Calculated properties

## Ni2B (I4/mcm)
DFT (r2SCAN) results
magnetic moment: 0.0 μB per atom

## Hf4GeSb7 (Pm, No. 6)
DFT (r2SCAN) results
magnetic moment: 0.0 μB per atom

## Be8Sn8SbAs12P3 (C2, No. 5)
r²SCANh results
magnetic moment: 0.0 μB per atom

## Pd3Al2 (Pnma, No. 62)
DFT (r2SCAN) results
magnetic moment: 0.0 μB per atom